First-principles data

## TiBaS4 (C2/c, monoclinic), ε_biax = -1% in the (100) plane
PBEsol results
energy difference ΔE with respect to the unstrained lattice: 1.380 meV atom⁻¹
mean in-plane stress σ∥ (positive = tensile): -0.774 GPa

## TiZrMg2O6 (R3, rhombohedral), ε_biax = -1.2% in the (11-20) plane
CHGNet 0.3.0 (machine-learned potential) results
energy difference ΔE with respect to the unstrained lattice: 2.206 meV atom⁻¹
mean in-plane stress σ∥ (positive = tensile): -2.643 GPa

## chalcopyrite SnZnSb2, +3% [100] uniaxial strain, lateral dimensions fixed
vdW-DF-C09 results
energy difference ΔE with respect to the unstrained lattice: 6.180 meV atom⁻¹
stress along the uniaxial loading direction (positive for tension): 1.767 GPa

## zincblende InN, under +6.75% shear between [110] and [001]
PBEsol results
energy difference ΔE with respect to the unstrained lattice: 17.56 meV atom⁻¹
σ_shear: 5.406 GPa

## WTeO6 (P6/mmm), +2.4% biaxial strain in the (11-20) plane
r2SCAN results
remark: doubtful
energy difference ΔE with respect to the unstrained lattice: 22.97 meV atom⁻¹

## ZnNiY2 (P2_1/m, monoclinic), +0.8% strain applied along the [001] axis
MACE-MPA-0 (machine-learned potential) results
energy difference ΔE with respect to the unstrained lattice: 0.119 meV atom⁻¹
stress along the uniaxial loading direction (positive for tension): 0.244 GPa

## wurtzite-stannite SnZnCu2S4, (010) biaxial strain, ε∥ = +2.4%, ε⊥ = 0
PBEsol results
energy difference ΔE with respect to the unstrained lattice: 11.49 meV atom⁻¹
mean in-plane stress σ∥ (positive = tensile): 3.940 GPa

## Ag2GeTe3 (Cmc2_1, orthorhombic), ε_biax = -1.5% in the (100) plane
CHGNet 0.3.0 (machine-learned potential) results
remark: doubtful: it relaxed to a cell whose proportions differ from the given one's by over 8%
energy difference ΔE with respect to the unstrained lattice: 0.638 meV atom⁻¹
mean in-plane stress σ∥ (positive = tensile): -0.190 GPa

## beta-V2Zn2O7 (C2/m, monoclinic), under +1.8% shear between [010] and [100]
r2SCAN results
energy difference ΔE with respect to the unstrained lattice: 0.218 meV atom⁻¹
σ_shear: 0.386 GPa

## InPd2Zr2P (I-42d, tetragonal), (100) biaxial strain, ε∥ = +2.25%, ε⊥ = 0
PET-MAD-S 1.6 (machine-learned potential) results
energy difference ΔE with respect to the unstrained lattice: 15.81 meV atom⁻¹
mean in-plane stress σ∥ (positive = tensile): 5.392 GPa

## Ba2MgBi2 (Cmc21), -1.6% uniaxial strain along [010]
PET-OMat-S (machine-learned potential) results
energy difference ΔE with respect to the unstrained lattice: 0.982 meV atom⁻¹
stress along the uniaxial loading direction (positive for tension): -0.477 GPa

## VZr2HfN4 (Cm, monoclinic), +1.5% strain applied along the [100] axis
PET-OMat-S (machine-learned potential) results
energy difference ΔE with respect to the unstrained lattice: 2.318 meV atom⁻¹
stress along the uniaxial loading direction (positive for tension): 4.408 GPa